Relaxed structures from a DFT study of interstitial H near the interface of Al2O3 on As-terminated GaAs(001)

They can include metastable forms and reference structures, such as a clean host or a free molecule. Learned potentials proposed many of the starting structures, and made any amorphous part.

A periodic cell (Al56As56Ga48H5O78, net moment 1 μB), relaxed in r2SCAN:
243
Lattice="11.3358 0 0 0 11.3358 0 -0.0883 -0.3394 31.3893" pbc="T T T"
As 9.656 3.436 0.033
As 3.655 3.529 0.262
As 1.107 6.523 0.251
As 7.524 7.232 0.3
As 1.095 0.504 0.398
H 0.051 5.463 0.512
As 10.272 10.047 0.488
As 4.918 10.141 0.707
As 6.602 0.589 0.898
Ga 8.582 5.237 1.364
Ga 11.258 2.476 1.545
Ga 5.412 2.664 1.722
Ga 2.714 5.281 1.667
Ga 11.315 8.127 1.712
Ga 5.92 8.162 1.85
Ga 2.87 11.067 1.848
Ga 8.597 10.908 2.026
As 7.102 3.942 2.987
As 4.249 6.738 3.034
As 1.34 3.846 3.133
As 9.865 6.671 3.078
As 9.971 1.15 3.237
As 1.484 9.495 3.155
As 4.199 1.171 3.303
As 7.159 9.531 3.431
Ga 5.666 5.302 4.442
Ga 8.461 2.551 4.533
Ga 11.292 5.297 4.517
Ga 0.063 10.97 4.541
Ga 2.858 8.083 4.563
Ga 2.742 2.543 4.655
Ga 8.577 8.034 4.662
Ga 5.649 11.027 4.654
As 7.088 1.12 6.015
As 4.251 3.949 5.986
As 9.882 3.919 6.004
As 7.059 6.646 5.988
As 1.415 6.683 5.975
As 10.003 9.54 5.984
As 4.218 9.562 6.012
As 1.395 1.05 6.052
Ga 5.611 8.07 7.338
Ga 8.594 11.031 7.325
Ga 5.668 2.543 7.409
Ga 11.289 2.479 7.416
Ga 2.826 5.321 7.428
Ga 8.48 5.293 7.443
Ga 0.043 8.121 7.405
Ga 2.803 10.957 7.454
As 7.297 9.354 8.608
As 4.201 1.139 8.825
As 1.384 3.899 8.838
As 9.94 6.714 8.828
As 9.898 1.071 8.876
As 7.051 3.918 8.88
As 4.226 6.754 8.868
As 1.389 9.548 8.869
H 6.41 10.247 9.488
Ga 2.78 2.526 10.287
Ga 8.472 2.509 10.27
Ga -0.021 5.302 10.265
Ga 5.647 5.354 10.282
Ga 8.566 8.078 10.302
Ga 2.794 8.155 10.284
Ga 11.304 10.958 10.276
Ga 5.371 0.008 10.592
As 1.386 1.043 11.669
As 4.224 3.959 11.692
As 9.842 3.953 11.701
As 1.383 6.714 11.703
As 7.08 6.744 11.72
As 4.192 9.588 11.731
As 9.868 9.571 11.724
As 7.122 1.136 11.801
Ga 11.247 2.457 13.006
Ga 5.674 2.624 13.138
Ga 11.257 8.09 13.106
Ga 5.704 8.227 13.094
Ga 2.797 5.327 13.158
Ga 8.449 5.341 13.235
Ga 2.791 11.024 13.174
Ga 8.493 10.963 13.235
As 1.351 3.782 14.425
As 9.948 1.101 14.538
As 4.251 1.205 14.481
As 4.286 6.828 14.494
As 1.357 9.495 14.475
As 7.031 9.552 14.635
As 7.038 3.925 14.698
As 9.9 6.74 14.663
Ga 11.221 5.046 15.9
Ga 2.831 8.194 15.924
Ga 0.098 10.988 15.916
Ga 5.651 11.157 15.911
Ga 2.785 2.51 15.986
Ga 5.484 5.339 16.036
Ga 8.526 2.44 16.081
Ga 8.538 8.23 16.14
As 1.913 6.08 16.998
As 3.698 10.217 17.159
As 9.564 10.159 17.156
As 1.844 0.63 17.389
As 3.692 4.357 17.433
As 7.027 1.049 17.537
As 10.123 3.598 17.492
As 7.046 6.698 17.514
H 5.933 2.142 17.69
H 1.435 6.325 18.411
Al 8.694 5.208 18.598
Al 10.019 9.848 19.431
Al 4.228 10.267 19.519
O 9.73 6.111 19.696
Al 6.379 7.4 19.735
O 10.883 8.332 19.956
O 5.05 8.734 20.02
O 5.303 0.295 20.099
O 8.382 10.134 20.119
O 8.178 4.335 20.15
O 2.216 7.489 20.235
O 2.556 10.313 20.177
Al 7.251 0.126 20.327
O 2.71 1.983 20.27
Al 1.461 0.57 20.439
O 5.465 3.252 20.422
O 5.11 6.261 20.448
Al 1.172 9.073 20.401
O 0.049 10.656 20.413
O 8.238 1.602 20.568
Al 4.427 1.8 20.584
O 0.242 1.963 20.614
O 0.343 4.628 20.627
Al 3.922 7.555 20.714
Al 7.231 3.073 20.823
O 2.83 4.68 20.812
Al 1.535 5.908 20.802
O 7.735 7.742 20.797
Al 9.878 4.758 20.937
Al 9.584 7.421 20.925
Al 1.519 3.264 20.958
Al 4.581 4.702 21.14
Al 9.97 1.66 21.298
Al 7.857 9.23 21.878
O 9.679 3.27 22.074
O 9.594 8.905 22.146
O 7.196 10.918 22.133
O 9.73 6.059 22.178
O 1.048 9.052 22.175
O 1.756 0.621 22.299
O 4.379 1.711 22.351
O 3.744 7.721 22.446
Al 10.92 10.123 22.41
O 10.128 0.4 22.502
O 1.31 6.365 22.517
O 6.997 2.912 22.598
O 1.465 3.441 22.9
O 4.842 4.549 22.851
O 4.149 10.256 22.907
Al 3.394 0.394 23.033
Al 2.052 7.909 23.035
O 6.661 8.52 23.161
Al 4.919 8.817 23.27
Al 8.557 3.064 23.431
Al 5.437 2.607 23.453
Al 1.328 1.797 23.599
Al 1.298 5.059 23.72
Al 7.503 0.224 23.767
Al 9.529 5.941 23.908
O 8.624 1.548 24.242
O 11.194 10.331 24.206
O 5.996 0.945 24.356
O 8.481 4.518 24.366
O 2.733 1.127 24.507
O 8.745 7.403 24.451
Al 10.032 0.406 24.568
O -0.056 1.797 24.633
Al 4.591 5.071 24.589
O 2.751 5.618 24.592
O 8.644 10.408 24.565
O 11.09 5.375 24.656
O 2.044 8.493 24.683
Al 6.721 7.671 24.817
O 4.925 3.329 24.942
O 4.907 8.248 24.938
O 6.276 5.94 25.014
Al 9.105 8.886 25.358
Al 0.762 9.522 25.427
Al 7.492 4.904 25.838
Al 3.468 9.012 25.823
O 4.238 10.603 25.943
Al 5.596 0.375 25.993
Al 2.842 0.558 26.207
O 7.545 8.518 26.254
O 10.712 8.749 26.311
Al -0.046 1.979 26.429
Al 2.728 6.037 26.392
O 1.903 10.354 26.409
O 10.283 0.493 26.515
O 4.153 5.054 26.483
Al 10.813 5.132 26.501
O 8.979 5.639 26.604
Al 4.722 3.396 26.722
O 4.457 1.53 26.825
O 1.694 1.901 26.797
O 6.986 0.067 26.904
O 6.554 3.828 26.941
O 10.584 3.475 26.961
O 1.133 5.612 26.964
O 3.158 7.689 26.974
Al 7.676 8.382 27.979
Al 11.09 8.683 28.146
Al 10.308 0.285 28.298
O 3.739 3.159 28.41
Al 8.824 5.666 28.388
Al 1.733 2.371 28.548
O 7.392 6.718 28.477
Al 6.933 0.145 28.622
O 10.544 5.524 28.646
O 9.362 8.594 28.612
Al 4.442 1.404 28.732
O 11.187 1.763 28.685
Al 6.816 3.571 28.716
O 1.033 7.624 28.694
O 0.195 10.337 28.691
Al 2.959 7.713 28.772
O 8.483 4.025 28.868
Al 1.039 5.741 28.915
O 5.14 -0.225 28.976
O 2.671 0.883 28.983
O 6.235 1.935 28.97
O 8.761 -0.027 29.106
Al 10.527 3.529 29.052
O 1.048 3.891 29.134
O 2.904 5.894 29.062
O 7.024 9.502 29.196
O 4.834 7.765 29.285
O 5.654 4.839 29.361
O 2.971 9.434 29.37
Al 3.901 4.491 29.625
Al 1.78 10.757 29.561
Al 6.086 6.54 29.739
Al 4.817 9.534 29.701
Al 8.708 9.681 29.992
H 6.901 0.439 30.837

A periodic cell (Al56As56Ga48H5O78, charge -1), relaxed in r2SCAN:
243
Lattice="11.3358 0 0 0 11.3358 0 -0.0883 -0.3394 31.3893" pbc="T T T"
As 9.631 3.466 0.042
As 3.638 3.506 0.251
As 1.117 6.521 0.263
As 7.549 7.314 0.294
As 0.88 0.399 0.372
H 0.047 5.468 0.499
As 10.329 10.018 0.542
As 4.856 10.149 0.736
As 6.568 0.583 0.918
Ga 8.58 5.283 1.398
Ga 11.174 2.516 1.62
Ga 2.701 5.25 1.683
Ga 5.38 2.671 1.762
Ga 0.035 8.065 1.811
Ga 5.901 8.172 1.872
Ga 2.756 11.017 1.893
Ga 8.582 10.93 2.079
As 7.075 3.977 2.994
As 4.238 6.718 3.021
As 9.843 6.673 3.122
As 1.318 3.843 3.16
As 1.437 9.478 3.247
As 4.128 1.158 3.292
As 9.952 1.156 3.277
As 7.146 9.53 3.448
Ga 5.646 5.327 4.5
Ga 8.427 2.569 4.557
Ga 11.272 5.29 4.576
Ga 2.871 8.046 4.596
Ga 0 10.968 4.641
Ga 2.715 2.533 4.701
Ga 8.547 8.038 4.726
Ga 5.609 11.027 4.687
As 7.083 1.129 5.996
As 9.848 3.921 6.034
As 4.21 3.972 6.006
As 1.392 6.684 6.004
As 4.202 9.517 6.008
As 1.35 1.062 6.094
As 7.026 6.674 6.052
As 9.936 9.543 6.063
Ga 5.668 2.572 7.392
Ga 2.753 10.913 7.443
Ga 8.47 10.998 7.434
Ga 11.26 2.504 7.482
Ga 2.773 5.313 7.489
Ga 8.453 5.302 7.493
Ga 0.007 8.114 7.457
Ga 5.631 8.148 7.455
H 5.51 11.149 7.683
As 4.504 0.808 8.613
As 7.065 9.564 8.848
As 9.872 1.056 8.897
As 1.383 3.868 8.903
As 7.028 3.912 8.914
As 4.214 6.741 8.889
As 9.895 6.727 8.873
As 1.366 9.534 8.907
Ga 2.949 2.338 10.126
Ga 8.444 2.471 10.311
Ga 5.618 5.336 10.339
Ga 11.29 5.294 10.278
Ga 2.803 8.144 10.326
Ga 8.475 8.143 10.268
Ga 11.291 10.958 10.331
Ga 5.71 10.959 10.367
As 1.406 1.06 11.661
As 4.183 3.905 11.689
As 9.829 3.931 11.716
As 1.372 6.693 11.719
As 7.078 6.736 11.737
As 9.847 9.542 11.742
As 4.215 9.59 11.729
As 7.08 1.073 11.793
Ga 11.246 2.426 13.004
Ga 5.654 2.584 13.111
Ga 11.251 8.075 13.114
Ga 5.666 8.195 13.1
Ga 2.793 11.012 13.142
Ga 2.8 5.291 13.155
Ga 8.433 5.315 13.242
Ga 8.488 10.97 13.232
As 1.34 3.759 14.437
As 4.244 1.181 14.495
As 4.266 6.797 14.522
As 1.364 9.484 14.476
As 9.941 1.091 14.56
As 7.018 9.534 14.629
As 7.02 3.88 14.702
As 9.895 6.713 14.673
Ga 11.216 5.02 15.914
Ga 2.817 8.172 15.934
Ga 0.096 10.972 15.912
Ga 5.638 11.123 15.919
Ga 2.78 2.489 15.992
Ga 5.468 5.297 16.035
Ga 8.518 2.422 16.097
Ga 8.524 8.213 16.119
As 1.904 6.048 17.035
As 9.565 10.132 17.151
As 3.678 10.198 17.173
As 1.829 0.612 17.416
As 10.108 3.584 17.522
As 3.685 4.327 17.455
As 7.035 6.685 17.512
As 7.029 1.001 17.57
H 5.931 2.083 17.767
H 1.406 6.249 18.458
Al 8.689 5.216 18.593
Al 10.04 9.84 19.412
Al 4.238 10.266 19.507
O 9.733 6.12 19.694
Al 6.399 7.399 19.726
O 10.905 8.331 19.971
O 5.073 8.741 20.032
O 5.297 0.293 20.104
O 8.416 10.139 20.13
O 8.175 4.353 20.168
O 2.24 7.506 20.24
O 2.575 10.318 20.194
Al 7.269 0.138 20.254
O 2.721 2 20.27
Al 1.473 0.58 20.393
O 5.473 3.253 20.427
Al 1.194 9.082 20.4
O 0.058 10.658 20.418
O 5.129 6.263 20.457
O 8.254 1.612 20.564
Al 4.436 1.8 20.575
O 0.254 1.971 20.607
O 0.35 4.637 20.627
Al 3.946 7.559 20.71
Al 7.238 3.074 20.817
O 2.838 4.693 20.811
Al 1.542 5.922 20.771
O 7.747 7.753 20.798
Al 1.529 3.275 20.94
Al 9.882 4.764 20.923
Al 9.594 7.427 20.924
Al 4.588 4.704 21.132
Al 9.98 1.669 21.284
Al 7.875 9.255 21.854
O 9.694 3.277 22.072
O 7.2 10.933 22.111
O 9.739 6.062 22.177
O 9.607 8.912 22.158
O 1.066 9.063 22.177
O 1.763 0.627 22.281
O 4.392 1.704 22.348
O 3.768 7.721 22.447
Al 10.936 10.135 22.384
O 10.14 0.414 22.5
O 1.325 6.375 22.501
O 7.005 2.913 22.596
O 1.478 3.449 22.889
O 4.845 4.54 22.85
Al 3.393 0.394 23.016
Al 2.072 7.916 23.019
O 4.137 10.248 22.97
O 6.684 8.535 23.166
Al 4.942 8.815 23.268
Al 5.444 2.607 23.447
Al 8.566 3.069 23.419
Al 1.339 1.804 23.571
Al 7.51 0.232 23.742
Al 1.308 5.067 23.696
Al 9.537 5.941 23.9
O 8.633 1.556 24.236
O 11.207 10.343 24.191
O 6.012 0.945 24.367
O 8.492 4.517 24.369
Al 10.044 0.419 24.535
O 2.738 1.135 24.497
O 8.75 7.397 24.457
O -0.039 1.811 24.614
Al 4.601 5.066 24.583
O 11.101 5.378 24.649
O 2.758 5.613 24.584
O 8.654 10.423 24.558
O 2.059 8.484 24.676
Al 6.742 7.672 24.815
O 4.944 3.327 24.946
O 4.928 8.243 24.939
O 6.287 5.939 25.018
Al 9.116 8.897 25.335
Al 0.78 9.526 25.399
Al 7.501 4.901 25.839
Al 3.488 9.009 25.807
Al 5.615 0.372 26.002
O 4.254 10.6 25.959
Al 2.858 0.554 26.187
O 7.568 8.531 26.258
O 10.727 8.752 26.287
Al -0.022 1.992 26.397
Al 2.732 6.038 26.377
O 1.912 10.355 26.393
O 10.3 0.518 26.502
O 4.153 5.05 26.482
Al 10.823 5.13 26.488
O 8.991 5.633 26.607
Al 4.728 3.393 26.723
O 4.463 1.524 26.836
O 1.709 1.885 26.812
O 6.993 0.067 26.935
O 10.609 3.475 26.96
O 6.556 3.836 26.956
O 1.139 5.618 26.963
O 3.168 7.687 26.964
Al 7.704 8.408 27.984
Al 11.112 8.686 28.108
Al 10.328 0.316 28.275
O 3.751 3.161 28.414
Al 8.833 5.67 28.388
O 7.41 6.74 28.474
Al 1.733 2.37 28.56
O 9.4 8.602 28.611
Al 6.943 0.141 28.653
O 11.205 1.776 28.713
Al 6.815 3.579 28.732
O 10.551 5.525 28.659
O 1.042 7.627 28.68
O 0.194 10.343 28.656
Al 4.444 1.405 28.751
Al 2.964 7.713 28.759
O 8.482 4.033 28.871
Al 1.047 5.746 28.912
O 5.14 -0.232 28.995
O 2.661 0.891 29.05
O 6.236 1.939 28.988
O 8.803 0.01 29.114
Al 10.541 3.539 29.073
O 1.063 3.901 29.14
O 2.914 5.903 29.07
O 7.101 9.537 29.218
O 4.842 7.795 29.284
O 5.661 4.864 29.387
O 2.945 9.435 29.366
Al 3.905 4.493 29.634
Al 1.75 10.748 29.554
Al 6.105 6.574 29.737
Al 4.759 9.552 29.739
Al 8.792 9.721 29.965
H 6.856 0.414 30.848

A periodic cell (Al56As56Ga48H5O78, net moment 1 μB), relaxed in r2SCAN:
243
Lattice="11.3358 0 0 0 11.3358 0 -0.0883 -0.3394 31.3893" pbc="T T T"
As 9.664 3.45 0.042
As 3.656 3.541 0.27
As 1.109 6.538 0.262
As 7.528 7.247 0.304
As 1.089 0.496 0.399
H 0.05 5.48 0.525
As 10.268 10.05 0.499
As 4.917 10.162 0.709
As 6.604 0.61 0.902
Ga 8.593 5.256 1.372
Ga 11.275 2.483 1.539
Ga 5.419 2.687 1.727
Ga 2.716 5.293 1.673
Ga 11.317 8.137 1.731
Ga 5.926 8.192 1.847
Ga 2.859 11.067 1.86
Ga 8.592 10.92 2.031
As 7.106 3.973 2.998
As 4.245 6.775 3.021
As 1.343 3.857 3.142
As 9.864 6.687 3.098
As 9.987 1.157 3.227
As 1.47 9.507 3.186
As 4.198 1.183 3.295
As 7.158 9.547 3.446
Ga 5.686 5.384 4.431
Ga 8.498 2.573 4.51
Ga 11.295 5.308 4.53
Ga 2.741 2.534 4.649
Ga 2.859 8.092 4.58
Ga 0.034 10.974 4.575
Ga 8.577 8.052 4.687
Ga 5.624 11.038 4.655
As 4.228 4.022 5.938
As 7.143 1.097 5.979
As 9.885 3.933 6.019
As 1.413 6.688 5.993
As 7.052 6.699 6.034
As 4.226 9.558 6.029
As 9.968 9.556 6.035
As 1.387 1.061 6.062
Ga 5.95 2.833 7.128
Ga 11.286 2.484 7.436
Ga 0.016 8.112 7.423
Ga 5.658 8.157 7.435
Ga 2.731 10.891 7.43
Ga 8.533 10.986 7.44
Ga 2.826 5.345 7.466
Ga 8.499 5.335 7.457
H 4.843 1.753 8.138
As 9.909 1.064 8.887
As 1.39 3.892 8.855
As 7.095 3.942 8.924
As 9.913 6.746 8.863
As 4.233 6.769 8.879
As 1.367 9.504 8.901
As 7.088 9.571 8.85
As 4.022 0.856 9.083
Ga 8.485 2.456 10.309
Ga 11.298 5.303 10.279
Ga 5.63 5.363 10.3
Ga 2.807 8.137 10.331
Ga 8.489 8.143 10.287
Ga 11.291 10.936 10.299
Ga 2.732 2.52 10.375
Ga 5.72 10.936 10.358
As 1.358 1.011 11.718
As 4.234 3.938 11.708
As 9.838 3.937 11.712
As 1.379 6.69 11.72
As 7.083 6.73 11.731
As 9.862 9.545 11.742
As 4.23 9.572 11.726
As 7.093 1.064 11.762
Ga 11.224 2.439 13.039
Ga 5.683 2.556 13.116
Ga 11.256 8.069 13.121
Ga 5.682 8.188 13.107
Ga 2.795 5.304 13.174
Ga 8.443 5.32 13.245
Ga 2.828 10.991 13.166
Ga 8.49 10.961 13.228
As 1.349 3.758 14.438
As 4.255 1.18 14.489
As 4.282 6.794 14.518
As 1.372 9.475 14.471
As 9.935 1.077 14.562
As 7.029 9.529 14.628
As 7.029 3.884 14.687
As 9.897 6.717 14.673
Ga 11.22 5.025 15.913
Ga 2.825 8.168 15.937
Ga 0.104 10.96 15.916
Ga 5.654 11.125 15.916
Ga 2.787 2.483 15.993
Ga 5.481 5.297 16.042
Ga 8.517 2.422 16.094
Ga 8.53 8.213 16.139
As 1.91 6.054 17.016
As 9.568 10.136 17.156
As 3.697 10.193 17.165
As 1.844 0.604 17.394
As 3.688 4.327 17.446
As 7.023 1.024 17.548
As 10.117 3.58 17.505
As 7.04 6.678 17.513
H 5.923 2.11 17.705
H 1.425 6.289 18.43
Al 8.692 5.2 18.6
Al 10.023 9.836 19.43
Al 4.23 10.257 19.522
O 9.731 6.103 19.697
Al 6.381 7.388 19.734
O 10.887 8.322 19.962
O 5.055 8.725 20.026
O 5.3 0.286 20.102
O 8.389 10.127 20.122
O 8.176 4.33 20.156
O 2.221 7.483 20.238
O 2.559 10.305 20.183
Al 7.254 0.119 20.314
O 2.71 1.975 20.272
Al 1.462 0.562 20.439
O 5.465 3.242 20.424
Al 1.175 9.065 20.405
O 0.051 10.647 20.416
O 5.112 6.251 20.451
O 8.24 1.596 20.569
Al 4.427 1.791 20.585
O 0.243 1.954 20.616
O 0.344 4.621 20.63
Al 3.926 7.546 20.716
Al 7.231 3.064 20.824
O 2.83 4.672 20.814
Al 1.536 5.902 20.798
O 7.736 7.735 20.795
Al 9.878 4.75 20.937
Al 9.585 7.413 20.925
Al 1.52 3.257 20.957
Al 4.581 4.693 21.14
Al 9.97 1.652 21.299
Al 7.859 9.226 21.873
O 9.681 3.262 22.076
O 9.595 8.897 22.15
O 7.196 10.912 22.128
O 9.731 6.051 22.179
O 1.05 9.046 22.18
O 1.756 0.614 22.301
O 4.38 1.704 22.353
O 3.748 7.714 22.449
Al 10.92 10.115 22.41
O 10.13 0.394 22.505
O 1.313 6.359 22.516
O 6.998 2.906 22.599
O 1.466 3.434 22.901
O 4.842 4.541 22.852
O 4.147 10.249 22.92
Al 3.394 0.389 23.035
Al 2.055 7.903 23.037
O 6.664 8.515 23.163
Al 4.923 8.81 23.271
Al 8.558 3.058 23.431
Al 5.437 2.603 23.453
Al 1.328 1.791 23.599
Al 1.301 5.053 23.718
Al 7.503 0.219 23.762
Al 9.531 5.936 23.908
O 8.624 1.542 24.243
O 11.192 10.322 24.208
O 5.997 0.939 24.357
O 8.484 4.512 24.369
O 2.733 1.124 24.51
O 8.748 7.396 24.455
Al 10.032 0.401 24.567
O -0.055 1.79 24.634
Al 4.594 5.066 24.589
O 2.752 5.612 24.592
O 8.643 10.405 24.566
O 11.092 5.369 24.656
O 2.047 8.486 24.686
Al 6.725 7.667 24.818
O 4.931 3.326 24.945
O 4.912 8.244 24.941
O 6.278 5.936 25.016
Al 9.108 8.883 25.356
Al 0.765 9.516 25.427
Al 7.495 4.901 25.838
Al 3.472 9.007 25.823
Al 5.599 0.371 25.994
O 4.24 10.6 25.952
Al 2.843 0.554 26.208
O 7.549 8.515 26.257
O 10.714 8.745 26.314
Al -0.045 1.975 26.428
Al 2.729 6.035 26.391
O 1.903 10.351 26.411
O 10.283 0.492 26.52
O 4.153 5.05 26.485
Al 10.816 5.127 26.497
O 8.983 5.634 26.607
Al 4.725 3.394 26.723
O 4.459 1.528 26.827
O 1.695 1.896 26.802
O 6.988 0.066 26.907
O 6.556 3.828 26.945
O 10.59 3.472 26.965
O 1.134 5.612 26.966
O 3.161 7.685 26.976
Al 7.68 8.381 27.981
Al 11.092 8.683 28.148
Al 10.309 0.286 28.302
O 3.743 3.158 28.415
Al 8.828 5.663 28.39
O 7.398 6.717 28.483
Al 6.937 0.145 28.624
Al 1.734 2.369 28.551
O 9.365 8.595 28.617
Al 4.445 1.403 28.732
O 11.188 1.763 28.696
Al 6.818 3.571 28.719
O 10.546 5.521 28.655
O 1.035 7.623 28.696
O 0.197 10.336 28.695
Al 2.96 7.712 28.774
O 8.485 4.022 28.873
Al 1.041 5.74 28.914
O 5.144 -0.225 28.98
O 2.673 0.884 28.991
O 6.238 1.936 28.973
O 8.762 -0.027 29.112
Al 10.531 3.529 29.056
O 1.053 3.89 29.139
O 2.904 5.894 29.067
O 7.025 9.5 29.199
O 4.836 7.764 29.292
O 5.657 4.841 29.368
O 2.974 9.434 29.372
Al 3.903 4.492 29.626
Al 1.783 10.756 29.561
Al 6.091 6.542 29.743
Al 4.82 9.535 29.703
Al 8.709 9.679 29.996
H 6.9 0.462 30.841

A periodic cell (Al56As56Ga48H5O78, charge -1), relaxed in r2SCAN:
243
Lattice="11.3358 0 0 0 11.3358 0 -0.0883 -0.3394 31.3893" pbc="T T T"
As 9.623 3.468 0.042
As 3.639 3.523 0.255
As 1.119 6.525 0.256
As 7.554 7.325 0.287
As 0.867 0.4 0.371
H 0.054 5.47 0.498
As 10.328 10.016 0.551
As 4.856 10.154 0.735
As 6.57 0.585 0.909
Ga 8.588 5.298 1.398
Ga 11.154 2.515 1.632
Ga 5.386 2.674 1.749
Ga 2.705 5.269 1.689
Ga 0.046 8.062 1.819
Ga 5.91 8.182 1.874
Ga 2.744 11.017 1.887
Ga 8.578 10.939 2.088
As 7.074 3.989 2.98
As 4.242 6.742 3.035
As 1.314 3.85 3.148
As 9.839 6.688 3.125
As 9.955 1.145 3.301
As 4.117 1.165 3.269
As 1.438 9.485 3.253
As 7.159 9.522 3.454
Ga 8.426 2.589 4.542
Ga 5.649 5.332 4.497
Ga 11.274 5.3 4.562
Ga 2.872 8.073 4.616
Ga 5.601 11.025 4.638
Ga 2.712 2.545 4.684
Ga 11.285 10.897 4.692
Ga 8.62 8.095 4.771
As 6.998 1.185 5.936
As 9.852 3.928 6.03
As 4.202 3.979 5.997
As 1.386 6.698 6.001
As 7.046 6.688 6.019
As 4.216 9.563 6.041
As 1.368 1.041 6.055
As 9.82 9.656 6.182
Ga 5.608 2.536 7.421
Ga 11.294 2.485 7.432
Ga 5.641 8.121 7.432
Ga 11.304 8.174 7.378
Ga 2.792 5.337 7.459
Ga 8.445 5.314 7.484
Ga 2.791 10.981 7.485
Ga 8.036 0.1 7.873
H 7.058 1.02 8.82
As 9.921 6.734 8.841
As 4.22 1.085 8.855
As 9.975 1.1 8.932
As 1.381 3.892 8.864
As 7.04 3.899 8.889
As 4.214 6.745 8.88
As 1.396 9.513 8.87
As 7.037 9.466 8.9
Ga 2.798 2.471 10.284
Ga 8.472 2.476 10.3
Ga 5.649 5.342 10.287
Ga 11.289 5.304 10.276
Ga 8.503 8.1 10.29
Ga 2.816 8.155 10.321
Ga -0.004 10.923 10.29
Ga 5.687 11.015 10.251
As 1.392 1.023 11.692
As 4.228 3.926 11.692
As 9.833 3.955 11.727
As 1.383 6.698 11.708
As 7.079 6.721 11.745
As 9.864 9.547 11.727
As 4.233 9.619 11.693
As 7.089 1.058 11.755
Ga 11.243 2.447 13.007
Ga 5.688 2.551 13.099
Ga 11.257 8.075 13.105
Ga 5.668 8.216 13.069
Ga 2.832 10.992 13.15
Ga 2.798 5.298 13.15
Ga 8.485 10.971 13.208
Ga 8.447 5.323 13.255
As 1.355 3.758 14.439
As 9.948 1.083 14.544
As 4.259 1.181 14.494
As 4.283 6.801 14.5
As 1.37 9.484 14.469
As 7.03 9.53 14.617
As 7.028 3.877 14.693
As 9.905 6.725 14.678
Ga 11.225 5.027 15.909
Ga 2.821 8.165 15.919
Ga 0.105 10.97 15.906
Ga 5.657 11.121 15.909
Ga 2.796 2.487 15.992
Ga 5.479 5.299 16.023
Ga 8.531 2.421 16.085
Ga 8.532 8.221 16.121
As 1.915 6.05 17.026
As 9.573 10.142 17.151
As 3.696 10.187 17.16
As 1.847 0.604 17.405
As 3.698 4.332 17.447
As 10.118 3.585 17.511
As 7.043 6.685 17.507
As 7.039 1.006 17.558
H 5.94 2.089 17.743
H 1.423 6.267 18.447
Al 8.697 5.213 18.59
Al 10.043 9.839 19.412
Al 4.243 10.261 19.502
O 9.738 6.115 19.692
Al 6.402 7.393 19.724
O 10.908 8.328 19.966
O 5.075 8.735 20.027
O 5.304 0.29 20.096
O 8.415 10.134 20.126
O 8.182 4.346 20.162
O 2.243 7.5 20.238
O 2.579 10.313 20.187
Al 7.272 0.133 20.262
O 2.726 1.993 20.268
Al 1.479 0.574 20.398
O 5.478 3.248 20.424
Al 1.197 9.077 20.397
O 0.064 10.654 20.416
O 5.132 6.258 20.455
O 8.258 1.607 20.562
Al 4.441 1.795 20.573
O 0.258 1.966 20.605
O 0.355 4.633 20.625
Al 3.949 7.555 20.71
Al 7.244 3.071 20.815
O 2.843 4.686 20.809
Al 1.548 5.915 20.774
O 7.751 7.747 20.796
Al 1.533 3.27 20.941
Al 9.888 4.76 20.923
Al 9.598 7.423 20.921
Al 4.593 4.699 21.132
Al 9.985 1.664 21.284
Al 7.877 9.248 21.854
O 9.698 3.272 22.07
O 7.205 10.929 22.111
O 9.743 6.058 22.175
O 9.611 8.908 22.153
O 1.069 9.058 22.174
O 1.769 0.622 22.281
O 4.398 1.701 22.346
O 3.77 7.717 22.445
Al 10.939 10.13 22.386
O 10.145 0.409 22.498
O 1.328 6.369 22.502
O 7.01 2.909 22.595
O 1.481 3.444 22.889
O 4.851 4.537 22.85
Al 3.4 0.391 23.017
Al 2.075 7.911 23.019
O 4.145 10.246 22.951
O 6.686 8.531 23.164
Al 4.944 8.813 23.267
Al 5.449 2.604 23.447
Al 8.571 3.065 23.419
Al 1.343 1.799 23.573
Al 7.515 0.228 23.743
Al 1.311 5.062 23.699
Al 9.54 5.938 23.9
O 8.638 1.552 24.234
O 11.21 10.337 24.191
O 6.016 0.941 24.366
O 8.494 4.514 24.367
Al 10.049 0.413 24.54
O 2.744 1.131 24.496
O 8.753 7.396 24.454
O -0.034 1.804 24.616
Al 4.604 5.062 24.585
O 11.104 5.376 24.648
O 2.761 5.61 24.585
O 8.658 10.418 24.556
O 2.062 8.483 24.674
Al 6.744 7.669 24.815
O 4.946 3.322 24.945
O 4.93 8.241 24.936
O 6.29 5.936 25.017
Al 9.119 8.892 25.337
Al 0.782 9.521 25.401
Al 7.504 4.898 25.839
Al 3.49 9.006 25.808
O 4.258 10.597 25.95
Al 5.619 0.369 26.002
Al 2.862 0.551 26.188
O 7.57 8.528 26.256
O 10.729 8.748 26.288
Al -0.02 1.986 26.403
Al 2.736 6.034 26.38
O 1.918 10.351 26.393
O 10.301 0.51 26.502
O 4.158 5.046 26.48
Al 10.826 5.127 26.489
O 8.993 5.633 26.604
Al 4.731 3.389 26.724
O 4.464 1.519 26.836
O 1.712 1.879 26.814
O 6.997 0.064 26.934
O 10.608 3.472 26.953
O 6.559 3.832 26.955
O 1.143 5.612 26.961
O 3.172 7.685 26.964
Al 7.706 8.405 27.983
Al 11.113 8.682 28.111
Al 10.327 0.308 28.276
O 3.758 3.159 28.414
Al 8.835 5.669 28.386
O 7.411 6.737 28.469
Al 1.732 2.366 28.562
O 9.401 8.597 28.613
Al 6.945 0.135 28.653
O 11.203 1.773 28.704
Al 6.818 3.575 28.733
O 10.553 5.523 28.654
O 1.045 7.623 28.677
O 0.198 10.339 28.654
Al 4.446 1.402 28.752
Al 2.967 7.711 28.759
O 8.486 4.031 28.867
Al 1.05 5.743 28.913
O 5.14 -0.236 28.989
O 6.239 1.935 28.986
O 8.804 0.001 29.116
O 2.662 0.889 29.056
Al 10.539 3.537 29.077
O 1.062 3.897 29.139
O 2.917 5.899 29.063
O 7.099 9.533 29.217
O 4.842 7.791 29.283
O 5.666 4.863 29.386
O 2.947 9.432 29.366
Al 3.909 4.492 29.633
Al 1.751 10.745 29.559
Al 6.108 6.573 29.736
Al 4.763 9.55 29.739
Al 8.789 9.711 29.973
H 6.863 0.41 30.84
